Compound & Space group & Case & Functional & Offset of the first spectral maximum above the first inflection [eV] \\
\hline
β-VO(PO4) & Pnma & element: O, hole: whole & DFT-r2SCAN & 0.4 \\
(NH4)2SiF6 & I4/m & - & DFT-r2SCAN & 0.5 \\
CuTaO3 & R-3c & element: O, hole: whole & DFT-r2SCAN & 0.5 \\
SrB2O3F2 & P31m & element: B, hole: whole & DFT-r2SCAN & 0.4 \\